Calculated properties

According to rev-vdW-DF2, Ir substituting for one Si atom at a depth of 6.1 Å in Si-terminated CoSi2(111) (remark: this method missed its lab check on pure metals; the thin clean slab is slightly more stable with its upper planes slid) has a substitutional energy of Ir at the Si site (μ_Ir and μ_Si from the pure solids) of 0.36 eV.
According to RPBE on rescaled rev-vdW-DF2 geometries, a single Si-for-Mo substitution in the uppermost atomic plane of Mo(110) (remark: the same calculation in rev-vdW-DF2 missed its lab check on pure metals) has a substitutional energy of Si at the Mo site (μ_Si and μ_Mo from the pure solids) of -1.48 eV and a solute segregation energy (zero at the corresponding site 4.4 Å deep, negative where this site is more stable) of -1.05 eV.
According to RPBE on rescaled rev-vdW-DF2 geometries, a single Hf-for-Cu substitution in the uppermost atomic plane of Cu(100) (remark: the same calculation in rev-vdW-DF2 missed its lab check on pure metals) has a substitutional energy of Hf at the Cu site (μ_Hf and μ_Cu from the pure solids) of 0.57 eV and a solute segregation energy (zero at the corresponding site 5.4 Å deep, negative where this site is more stable) of 0.42 eV.
According to r2SCAN+rVV10 on rescaled rev-vdW-DF2 geometries, Zn in place of one Si atom 3.1 Å below the Si-terminated PtSi(011) surface (axes b < a < c) (remark: the same calculation in rev-vdW-DF2 missed its lab check on pure metals) has a substitutional energy of Zn at the Si site (μ_Zn and μ_Si from the pure solids) of -0.13 eV and a solute segregation energy (zero at the corresponding site 5.1 Å deep, negative where this site is more stable) of 0.08 eV.
According to RPBE on rescaled rev-vdW-DF2 geometries, I-substituted tetragonal MoSi2(110) (one Mo site, 0.1 Å below the Mo/Si-terminated surface) (iodine relaxes away from the ideal site) (remark: the same calculation in rev-vdW-DF2 missed its lab check on pure metals; metastable, as the impurity lies lower away from the site) has an E_f(I_Mo) vs. HI(g) − 0.5 H2(g) and solid Mo of 0.87 eV and a solute segregation energy (zero at the corresponding site 4.6 Å deep, negative where this site is more stable) of -7.56 eV.
According to rev-vdW-DF2, the W(100) slab with a single Br-for-W substitution at 3.1 Å depth (remark: this method missed its lab check on pure metals) has an E_f(Br_W) vs. HBr(g) − 0.5 H2(g) and solid W of 4.58 eV.
At the rev-vdW-DF2 level, a single Ti-for-Rh substitution in the uppermost atomic plane of Rh(110) (remark: this method missed its lab check on pure metals) shows a substitutional energy of Ti at the Rh site (μ_Ti and μ_Rh from the pure solids) of -2.47 eV and a solute segregation energy (zero at the corresponding site 5.2 Å deep, negative where this site is more stable) of 0.02 eV.
According to BEEF-vdW on rescaled rev-vdW-DF2 geometries, In in place of one Ni atom 3.8 Å below the Si-terminated NiSi2(111) surface (remark: the same calculation in rev-vdW-DF2 missed its lab check on pure metals; metastable, as a structure with a displaced host atom lies over 1 eV lower) has a substitution energy of In for Ni (In referenced to gas-phase InH3 minus 3/2 H2, Ni to ferromagnetic bulk Ni) of 2.86 eV.
At the rev-vdW-DF2 level, substitutional Ag at a top-layer Si site of the Si-terminated NbSi2(10-12) surface (remark: this method missed its lab check on pure metals) shows a substitutional energy of Ag at the Si site (μ_Ag and μ_Si from the pure solids) of 1.43 eV and a solute segregation energy (zero at the corresponding site 4.1 Å deep, negative where this site is more stable) of -0.95 eV.
At the BEEF-vdW on rescaled rev-vdW-DF2 geometries level, Ge in place of one Al atom 2.2 Å below the Al/Rh-terminated RhAl(110) surface (remark: the same calculation in rev-vdW-DF2 missed its lab check on pure metals) shows a substitutional energy of Ge at the Al site (μ_Ge and μ_Al from the pure solids) of 1.35 eV and a solute segregation energy (zero at the corresponding site 4.3 Å deep, negative where this site is more stable) of -0.26 eV.
At the r2SCAN+rVV10 on rescaled rev-vdW-DF2 geometries level, Sb in place of one Pt atom in the top plane of the Pt(111) surface (remark: the same calculation in rev-vdW-DF2 missed its lab check on pure metals) shows a ΔE_sub (Sb from SbH3(g) − 3/2 H2(g), Pt to Pt(s)) of -3.31 eV and a solute segregation energy (zero at the corresponding site 4.6 Å deep, negative where this site is more stable) of -1.17 eV.
At the PBEsol on r2SCAN geometries level, an Nb atom occupying an Ta site in amorphous Ru50Ta50 (averaged over sites) (remark: not checked against measurements; a learned potential made the glass; only 2 sites gave a value) shows an E_sub (vs. bulk Nb and bulk Ta) of 0.06 eV.
At the r2SCAN+rVV10 on rescaled rev-vdW-DF2 geometries level, the (112) slab of tetragonal WSi2 with one I atom substituted at the W site 3.1 Å below its Si-terminated surface (remark: the same calculation in rev-vdW-DF2 missed its lab check on pure metals; metastable, as a structure with a displaced host atom lies over 1 eV lower) shows an E_f(I_W) vs. HI(g) − 0.5 H2(g) and solid W of 6.80 eV.
According to r2SCAN+rVV10 on rescaled rev-vdW-DF2 geometries, B substituting for one Al atom at a depth of 4.0 Å in Al-terminated Al3Ta(110) (remark: the same calculation in rev-vdW-DF2 missed its lab check on pure metals) has a ΔE_sub (B from BH3(g) − 3/2 H2(g), Al to Al(s)) of 0.53 eV.
According to RPBE on rescaled rev-vdW-DF2 geometries, O in place of one Ti atom 5.1 Å below the Si/Ti-terminated TiSi(210) surface (axes b < c < a, O relaxes off the site) (remark: the same calculation in rev-vdW-DF2 missed its lab check on pure metals) has an E_f(O_Ti) referenced to H2O(g) − H2(g) and solid Ti of 3.67 eV.
At the r2SCAN+rVV10 on rescaled rev-vdW-DF2 geometries level, F in place of one Ti atom in the top plane of the Si/Ti-terminated C54-TiSi2(131) surface (shortest axis a, longest axis c, fluorine relaxes out of the lattice site) (remark: the same calculation in rev-vdW-DF2 missed its lab check on pure metals; metastable, as the impurity lies lower away from the site) shows an E_f(F_Ti) vs. HF(g) − 0.5 H2(g) and solid Ti of 0.67 eV.